{"compound": "Ga3V5", "space_group": "#140", "method": "DFT-r2SCAN", "nearest neighbours (Ga–Ga) [Å]": 2.38, "nearest neighbours (V–V) [Å]": 2.38, "nearest neighbours (V–Ga) [Å]": 2.57}
{"compound": "Na2C6O6S2Cl4·2H2O", "space_group": "#14", "method": "r2SCAN+rVV10", "nearest neighbours (H–O) [Å]": 0.97, "nearest neighbours (C–C) [Å]": 1.40, "nearest neighbours (O–S) [Å]": 1.45, "nearest neighbours (C–Cl) [Å]": 1.72, "nearest neighbours (Na–O) [Å]": 2.30}
{"compound": "CrMg2S8V3", "space_group": "#166", "method": "DFT-r2SCAN", "nearest neighbours (Mg–S) [Å]": 2.41, "nearest neighbours (Cr–S) [Å]": 2.42, "nearest neighbours (V–S) [Å]": 2.45}
{"compound": "V3Cr2Ru3", "space_group": "Immm", "method": "DFT-r2SCAN", "nearest neighbours (V–Cr) [Å]": 2.51, "nearest neighbours (V–Ru) [Å]": 2.54}